Calculated properties

r2SCAN+rVV10 gives PbO in P6_3mc a conduction-band density-of-states effective mass of 1.2 m_e, a N_c at room temperature of 3.2e+19 cm⁻³, an energy separation between the two lowest conduction bands of 0.71 eV, a hole effective mass of 1.3 m_e, a m_dh* of 1.6 m_e and a hole effective density of states (Nv) at room temperature of 4.9e+19 cm⁻³.
r2SCAN+rVV10 gives C19H19NS in P21 a conduction-band density-of-states effective mass of 7.2 m_e, a N_c at room temperature of 4.9e+20 cm⁻³, an energy separation between the two lowest conduction bands of 0.00 eV, a hole effective mass of 14 m_e, a m_dh* of 8.2 m_e and a hole effective density of states (Nv) at room temperature of 5.8e+20 cm⁻³.
DFT (r2SCAN) gives Ca2VN3 in Cmc2_1 a conduction-band density-of-states effective mass of 2.5 m_e, a N_c at room temperature of 9.9e+19 cm⁻³, an energy separation between the two lowest conduction bands of 0.28 eV, a hole effective mass of 2.8 m_e, a m_dh* of 4.0 m_e and a hole effective density of states (Nv) at room temperature of 2e+20 cm⁻³.
r2SCAN+rVV10 gives Tl2BiInCl6 in R3 a conduction-band density-of-states effective mass of 2.7 m_e, a N_c at room temperature of 1.1e+20 cm⁻³, an energy separation between the two lowest conduction bands of 0.38 eV, a hole effective mass of 0.94 m_e, a m_dh* of 0.89 m_e and a hole effective density of states (Nv) at room temperature of 2.1e+19 cm⁻³.
DFT (r2SCAN) predicts that TlZn2F5 in Cmcm has a conduction-band density-of-states effective mass of 1.3 m_e, a N_c at room temperature of 3.5e+19 cm⁻³, an energy separation between the two lowest conduction bands of 0.59 eV, a hole effective mass of 3.0 m_e, a m_dh* of 6.3 m_e and a hole effective density of states (Nv) at room temperature of 4e+20 cm⁻³.
r2SCAN+U gives goethite (FeO(OH)) in Pnma a conduction-band density-of-states effective mass of 8.5 m_e, a N_c at room temperature of 6.2e+20 cm⁻³, a separation between the lowest conduction band and the next one of the same spin of 0.00 eV, a hole effective mass of 1.5 m_e, a m_dh* of 1.9 m_e and a hole effective density of states (Nv) at room temperature of 6.7e+19 cm⁻³.
DFT (r2SCAN) gives CaThN2 in I4_1/amd a conduction-band density-of-states effective mass of 0.51 m_e, a N_c at room temperature of 9.3e+18 cm⁻³, an energy separation between the two lowest conduction bands of 1.94 eV, a hole effective mass of 0.99 m_e, a m_dh* of 4.6 m_e and a hole effective density of states (Nv) at room temperature of 2.5e+20 cm⁻³.
r2SCAN+rVV10 gives RbNa2Bi in Pmmn a conduction-band density-of-states effective mass of 0.077 m_e, a N_c at room temperature of 5.4e+17 cm⁻³, an energy separation between the two lowest conduction bands of 0.95 eV, a hole effective mass of 0.73 m_e, a m_dh* of 1.9 m_e and a hole effective density of states (Nv) at room temperature of 6.4e+19 cm⁻³.